## substitutional In at a lattice site 2.3 Å below the stepped Ru(10-15) surface
rev-vdW-DF2 results
height of In relative to the top atomic plane of the clean surface: -2.30 angstrom
In off-centering distance: 0.05 angstrom
shortest In–Ru distance: 2.68 angstrom
AIM atomic charge q_In: 0.57 e
largest shift in a host atom's position: 0.17 angstrom

## amorphous SiO2 with 4.1 OH per nm², band of the O-H stretch of hydrogen-bonded OH bonded to Si (the 2nd highest in wavenumber of 3 such; one mode per cell) at the reacting site before the step O-H* + SiMe3Cl → O-SiMe3* + HCl, 1.5 nm² cell
rev-vdW-DF2 results
remark: such values missed their lab check in r2SCAN+rVV10; one small patch, and a learned potential made the glass
harmonic wavenumber: 3444 cm-1

## sinoite (Si2N2O), diffusion of interstitial H, path: the lowest for long-range travel along one line, charge -1
PBEsol results
remark: not checked against measurements
E_mig: 0.74 eV

## Sr/Ta co-substituted anatase TiO2 with 1 Sr and 2 Ta on the Ti sublattice per 8 f.u., most stable configuration found, fully relaxed cell, P1 symmetry
r2SCAN+rVV10 results
remark: not checked against measurements
average length of the bonds to titanium: 1.932 angstrom
shortest Ti–X bond (X = any bonded atom): 1.744 angstrom
ECN of Ti: 5.5
max. Ti displacement from ideal site: 0.33 angstrom
average length of the bonds to tantalum: 1.974 angstrom
shortest Ta–X bond (X = any bonded atom): 1.902 angstrom

## CuAl2 (I4/mcm), Ti-F pair (Ti on Al's site and interstitial F), θ phase structure, 96-site supercell, 1.90 Å apart, sharing no host neighbours, F beside 1 Al
r2SCAN results
remark: leaves out electrons at density maxima between the atoms
QTAIM atomic charge q(Ti): 1.33 e
QTAIM atomic charge q(F): -0.92 e

## interstitially incorporated Y in amorphous Si3N4, defect charge 0, energetically preferred site of each cell, arithmetic mean over cells
HSE06 on r2SCAN geometries results
remark: not checked against measurements; a learned potential made the glass; the guest binds to a flaw of the glass in some cells; an electronic state is unsure; charge or spin leaves the guest in some cells
E_sol vs. isolated Y atom: -5.01 eV

## gaseous W(O)H⁻, anion of: hydridooxotungsten
ωB97M-V//ωB97X-D3(BJ) results
2S+1 (ground state): 3

## amorphous multicomponent oxide with In, Ga and Zn cations in a mole ratio of 1:4:1, In atom (neighbours O at 2.06, 2.11, 2.14, 2.19, 2.23 and 2.49 Å; nearest metal Ga at 3.07 Å; 3.96 Å from the defect) at an O vacancy (charge +1; the missing O was bonded to 2 Ga; nearest metals Ga at 1.9 Å, Ga at 2.4 Å, Zn at 2.7 Å, Ga at 2.9 Å and Zn at 3.0 Å)
LAK on r2SCAN geometries results
remark: not checked against measurements; a learned potential made the glass; the isotropic part lacks core polarization; this form is never the stable one in HSE06
isotropic hyperfine constant A_iso of ¹¹⁵In: 72.1 MHz
A_min(¹¹⁵In) (hyperfine principal value of smallest magnitude): 70.8 MHz
A_mid(¹¹⁵In) (hyperfine principal value of intermediate magnitude): 71.0 MHz
¹¹⁵In A-tensor principal value (largest by absolute value): 74.3 MHz